DFT results

SevenNet-0 (machine-learned potential) run on C₃Si₂Ti in Imm2 (remark: without LO-TO splitting) finished: top zone-centre optical mode = 751 cm^-1
r2SCAN run on AlBS₄Zn in I4̄ finished: cell length a = 5.350 Å, cell parameter along the c axis = 9.162 Å, mass per unit volume = 2.931 g cm⁻³, average distance from each atom to its closest neighbor = 2.039 Å